Simulation summary

## Sc6GeS4 in Cmcm, (001) surface, outermost layer Sc, subsurface S and Sc and, on the other side, outermost layer S, subsurface Sc
r²SCAN results
mean E_surf: 1.24 J/m2
mean tensile surface stress averaged over in-plane directions: 0.5 N/m

## A15 V3Au in Pm-3n, (110) surface, outermost layer Au, subsurface V and, on the other side, outermost layer V, subsurface V and V
r²SCAN results
mean E_surf: 2.43 J/m2
mean tensile surface stress averaged over in-plane directions: 2.0 N/m

## LaRhIn5 in P4/mmm, (100) surface, outermost layer 3 In, subsurface LaRhIn2 and, on the other side, outermost layer LaRhIn2, subsurface 3 In
r²SCAN results
mean E_surf: 0.94 J/m2
mean tensile surface stress averaged over in-plane directions: 1.3 N/m

## CrNb2Se4 in C2/m, (40-1) surface, outermost layer Se, subsurface Nb and, on the other side, outermost layer Se, subsurface Cr and Nb
r²SCAN results
mean E_surf: 0.60 J/m2
mean tensile surface stress averaged over in-plane directions: 0.5 N/m

## AgCuIn2Te4 in I-4, (110) surface, outermost layer CuInTe2, subsurface Te and, on the other side, outermost layer Te, subsurface AgIn
r2SCAN+rVV10 results
mean E_surf: 0.43 J/m2
mean tensile surface stress averaged over in-plane directions: 0.4 N/m

## Cr5Al8 in R3m, (02-21) surface, ending in 2 Cr over 2 Al and, on the other side, ending in Cr over Al
r²SCAN results
mean E_surf: 1.65 J/m2
mean tensile surface stress averaged over in-plane directions: 0.6 N/m

## V5Ga2C3 in R-3m, (0001) surface, outermost layer V, subsurface C and, on the other side, outermost layer Ga, subsurface V, C and V
r²SCAN results
mean E_surf: 2.50 J/m2
mean tensile surface stress averaged over in-plane directions: 1.5 N/m

## La4AsSe3 in I4/mmm, (001) surface, outermost layer La2Se2, subsurface La2AsSe and, on the other side, outermost layer La2AsSe, subsurface La2Se2
r2SCAN+rVV10 results
mean E_surf: 0.75 J/m2
mean tensile surface stress averaged over in-plane directions: 1.1 N/m

## Mn2CoSn3 in Cmmm, (110) surface, ending in Sn over MnCo and, on the other side, ending in MnSn over Sn
r²SCAN results
mean E_surf: 0.92 J/m2
mean tensile surface stress averaged over in-plane directions: 1.0 N/m

## BeGeAsP in Cc, (110) surface, outermost layer a half-occupied layer of As, subsurface Be
r²SCAN results
mean E_surf: 1.12 J/m2
empty surface state depth below E_C: 0.68 eV
mean tensile surface stress averaged over in-plane directions: 2.8 N/m

## hexagonal Ga2S3 in P61, (10-11) surface, ending in half a plane of S over 2 Ga and, on the other side, ending in half a plane of S over 2 S
r²SCAN results
mean E_surf: 0.58 J/m2
mean tensile surface stress averaged over in-plane directions: 0.1 N/m

## ScTi5N4 in C2/m, (100) surface, outermost layer Ti, subsurface TiN and, on the other side, outermost layer ScTiN2, subsurface Ti
r²SCAN results
mean E_surf: 1.70 J/m2
mean tensile surface stress averaged over in-plane directions: 3.5 N/m

## alpha-VIr, (010) surface, outermost layer Ir, subsurface Ir and, on the other side, outermost layer 2 V, subsurface Ir
r²SCAN results
mean E_surf: 3.25 J/m2
mean tensile surface stress averaged over in-plane directions: 1.6 N/m

## FeRh2S4 in Fd-3m, (100) surface, outermost layer 2 S, subsurface 2 Rh and, on the other side, outermost layer Fe, subsurface 2 S
r²SCAN results
mean E_surf: 0.90 J/m2
mean tensile surface stress averaged over in-plane directions: -0.2 N/m

## Y3Zn9Al2 in Immm, (011) surface, ending in Zn over Zn and YZnAl and, on the other side, ending in Zn over YZnAl
r²SCAN results
mean E_surf: 1.28 J/m2
mean tensile surface stress averaged over in-plane directions: -0.2 N/m

## Sr5Ge3 in I4/mcm, (112) surface, outermost layer 2 Sr, subsurface Sr and, on the other side, outermost layer Sr, subsurface 2 Sr
r²SCAN results
mean E_surf: 0.65 J/m2
mean tensile surface stress averaged over in-plane directions: 0.9 N/m